DFT results

[r2SCAN+rVV10] initially bare Au(111), after adsorbing 3.4 F per nm², removal of one surface atom as AuF(g), 0.87 nm² cell (remark: not checked against measurements; an upper bound): removal energy (at the easiest site found, with any ligands taken from the surface) = 4.06 eV
[r2SCAN+rVV10] initially unpassivated GaAs(110) with oxygen adsorbed to an areal density of 13.3 atoms/nm², removal of one surface atom as GaO(g), surface unit cell of 1.35 nm² (remark: not checked against measurements; a rebuilt layer, which a real surface needn't reach; an upper bound): removal energy (at the easiest site found, with any ligands taken from the surface) = 5.53 eV